Simulation summary

At the r2SCAN level, KMo2O4 (space group P-1) (temperature: 300) shows a maximum directional lattice thermal conductivity at 300 K from the Boltzmann transport equation with r2SCAN of 9.10 W/mK, a Tr(κL)/3 of the isotopically pure material at 300 K (BTE, r2SCAN functional) of 6.72 W/mK, a τ_4ph⁻¹/τ_tot⁻¹ for heat-carrying modes (r2SCAN-BTE, T = 300 K) of 5.2 %, a Λ at κ_cum/κL = 0.5 (r2SCAN phonon BTE, 300 K) of 20.6 nm, a κph,a (300 K, r2SCAN BTE) of 9.09 W/mK and a lattice thermal conductivity along the b axis at 300 K (BTE, r2SCAN) of 8.25 W/mK.